DFT results

Formula; Space group; Case; Method; Calculated band-gap energy [eV]; expt.
Ge2N2O; Cmc21, #36; -; hybrid DFT (HSE06); 4.4; -
kesterite Cu2ZnSnSe4; I-4, #82; -2% uniaxial strain parallel to [001]; PBEsol+D3(BJ); 0.0; unstrained Cu2ZnSnSe4 (I-4): band gap 1.0 eV (direct)